Calculated properties

| formula | space group | system | method | remark | result |
|---|---|---|---|---|---|
| single P atom adsorbed on Ir(100) | - | - | r2SCAN+rVV10 | - | adatom–Ir bond length (shortest) at the lowest-barrier diffusion transition state 2.21 angstrom; vertical distance above the clean surface's outermost atom at the saddle of the minimum-barrier hop 1.80 angstrom; net atomic charge from Bader analysis at the saddle of the easiest hop 0.26 e; size of the adatom's Hirshfeld spin moment at the activated state of the easiest hop 0.00 μ_B |
| hexagonal aluminum nitride | No. 186 | Ti_Al at an a-type edge threading dislocation, Burgers vector 1/3⟨11-20⟩, line along [0001], glide plane (1-100), core structure: 4 ring, one defect per 10.0 Å of line | r²SCAN | - | Ti nearest-neighbour distance at the dislocation core (q = 0) 2.14 angstrom; q_Löwdin(Ti) at the dislocation core, defect charge q = 0 1.31 e; local magnetic moment of Ti at the dislocation core, charge state 0 (Hirshfeld partitioning) 0.86 μ_B; core-centre distance of the minimum-energy site, charge 0 0.3 angstrom; excess Voronoi volume of its most stable site in the clean dislocation core, for charge state 0 8.5 % |
| HCl-treated Si(110) (starting termination of one H per top Si, uptake of 4.8 HCl per nm²) | - | recoil ejection of SiHCl2 from the surface, 1.25 nm² cell, 0 K, initial velocity along the outward normal given to the whole SiHCl2 unit, which is anchored by 1 Si-Si bond and whose Si sits 1.91 Å below the top atom | HSE06 on r2SCAN geometries | the same calculation in r2SCAN missed its lab check on differences between elements' cohesive energies | ΔE for removal of neutral SiHCl2 to infinity (all atoms frozen) 2.74 eV |
| amorphous In-Ga-O with In:Ga = 2:1 | - | In atom (bonded to 6 O at 2.08 to 2.39 Å), pristine, quenched model 3 | HSE06 on r2SCAN geometries | such values missed their lab check, which had only other elements; a learned potential made the glass | indium-115 quadrupolar coupling C_Q -145 MHz |
| amorphous In-Zn oxide (In:Zn = 1:2) | - | Zn atom (bonded to 4 O; 3.57 Å from the defect) at an O vacancy with two H 4.3 Å away (charge 0; as two H on metals; the missing O was bonded to 4 In; the metals nearest to the vacant site are In at 2.2 Å, In at 2.7 Å, In at 2.7 Å, In at 2.9 Å and Zn at 3.0 Å) | HSE06 on r2SCAN geometries | such values missed their lab check; a learned potential made the glass; includes a lasting rearrangement of the glass | ⁶⁷Zn quadrupolar coupling constant C_Q 29.3 MHz |
| gaseous SnMe3Br | - | name: bromotrimethyltin | G0W0@ωB97X-D3(BJ)//ωB97X-D3(BJ) | - | EB of occupied level 1 (numbered from the HOMO, degenerate levels grouped) 9.9 eV |
| CO adsorbed on low-cristobalite SiO2(101) with a surface Si–H density of 4.9 nm⁻² | - | molecularly adsorbed at 0.61 per nm² | r2SCAN+rVV10 | - | closest-contact distance between adsorbate C and surface Si atoms not bonded to each other 3.63 angstrom; largest change in d(C–O) from the free to the adsorbed molecule 0.000 angstrom |
| free-standing (0001)-cut membrane of corundum-structured Al2O3 (R-3c) comprising 7 cationic layers | - | indexed on a 4.8 × 4.8 × 13.0 Å cell, 2×2 supercell, clean, 1 Sc substituting for Al per 78 Å² cell in the outermost cation layer | r2SCAN on r2SCAN+rVV10 geometries | the same calculation in r2SCAN+rVV10 missed its lab check | E_seg relative to the middle of the film (negative means favorable) -0.632 eV per Sc |